PBEsol at r2SCAN's lattice run on monoclinic ZrO₂ [P2₁/c], Si dopant on a Zr site complexed with a Nb dopant on a Zr site (Si_Zr–Nb_Zr), defect charge 0, C1 point symmetry finished: average distance between the defect Si atom and 3 neighboring O atoms = 1.675 Å
HSE06 at r2SCAN's lattice run on HfO2 [Pca21], Si on Hf's site next to Si on Hf's site, charge -2, C1 symmetry finished: average distance to 3 neighbouring O atoms from the defect Si whose closest O is nearer = 1.656 Å, mean bond length d_Si–O over 3 bonds of the defect Si whose shortest bond to O is the longer of the two = 1.659 Å